Simulation summary

Q: What does PET-OMAD-S (machine-learned potential) give for a (11-20)-oriented surface of zirconium niobium gallium carbide (Zr3NbGa2C2) (space group P3m1) (film thickness 4.9 Å)?
A: The γ_surf is 2.22 J/m².

Q: What does PET-MAD-S 1.6 (machine-learned potential) give for W2Mo3N5 (space group P-6m2)?
A: The G_Hill is 112.2 GPa, the VRH Young's modulus is 299.5 GPa, the elastic constant C11 is 475.8 GPa, the elastic constant C12 is 192.2 GPa, the elastic constant C13 is 207.1 GPa and the elastic constant C33 is 571.7 GPa.

Task: estimate the HSE03 result for a neutral Ni vacancy defect (next to 2 Ca and 10 Ni) in CaNi8 intermetallic (space group I4/mmm) (calculated in a cell of 27 atoms).
Answer: total spin magnetic moment of the cell 16.84 Bohr magnetons and maximum spin magnetic moment on a single atom 0.949 Bohr magnetons

Task: estimate the MACE-MPA-0 (machine-learned potential) result for a Hf-for-Pb substitution in rock-salt lead selenide (space group Fm-3m) (1 of 16 replaced).
Answer: energy of substitution -1.06 eV

Task: estimate the PET-OMat-S (machine-learned potential) result for scandium manganese germanide (ScMnGe) (space group P4/nmm).
Answer: elastic constant C44 56.68 GPa, Hill-averaged Poisson ratio 0.272, longitudinal acoustic velocity (polycrystalline average) 5.549 km s⁻¹, S-wave velocity of the polycrystalline material 3.107 km s⁻¹ and elastic Debye temperature θD 402.5 K

Q: What does PET-OMAD-S (machine-learned potential) give for PtPd4AgAu3 intermetallic (space group Imm2)?
A: The S-wave velocity of the polycrystalline material is 1.734 km s⁻¹ and the elastic Debye temperature θD is 233.5 K.

Q: What does PET-MAD-S 1.6 (machine-learned potential) give for BaSbAs (space group P2_1/m)?
A: The formation enthalpy is -0.96 eV/atom.

Task: estimate the r2SCAN+SOC result for Co6BSn2 (space group Fm-3m) (remark: doubtful: the run may have ended in a false, metastable or unconverged electronic or spin state).
Answer: magnetic moment per atom 0.74 μB per atom